Within HSE06, KH2N in Cm is found to have a mean distance between the potassium site and the 14 closest atoms of 2.962 Å.